DFT results

DFT-PBE run on Ag5CuSn2 (Pmm2, no. 25), uniaxial [100] strain of +1.2% finished: density of states within about 0.2 eV of the Fermi level = 0.280 states/eV per atom, energy relative to the unstrained cell = 0.492 meV/atom, uniaxial stress, positive in tension = 0.796 GPa
LDA (VWN) run on BiSi3 (Im-3m), +2% biaxial strain in the (001) plane, other dimensions held finished: density of states within about 0.2 eV of the Fermi level = 0.570 states/eV per atom
DFT (LDA) run on W2N (ditungsten nitride) (I41/amd, no. 141) finished: density of states within about 0.2 eV of the Fermi level = 0.583 states/eV per atom
DFT-PBE run on Sc2Al (P63/mmc, no. 194), cell parameters taken from Sc2In finished: density of states within about 0.2 eV of the Fermi level = 1.279 states/eV per atom
DFT (LDA) run on CoNiGeSi (Pmmm), at 12 GPa finished: density of states within about 0.2 eV of the Fermi level = 0.535 states/eV per atom, mean Fermi velocity = 4.819 10⁵ m/s
DFT-r2SCAN run on YZn3 (Fm-3m, no. 225), under 3 GPa finished: density of states within about 0.2 eV of the Fermi level = 0.246 states/eV per atom, mean Fermi velocity = 9.894 10⁵ m/s
DFT (LDA) run on rock-salt NbC (Fm-3m) finished: density of states within about 0.2 eV of the Fermi level = 0.365 states/eV per atom, mean Fermi velocity = 8.082 10⁵ m/s
DFT-PBEsol run on CoAl3 (Pm-3m, no. 221), uniaxial [111] strain of +3% finished: density of states within about 0.2 eV of the Fermi level = 0.383 states/eV per atom, energy relative to the unstrained cell = 5.856 meV/atom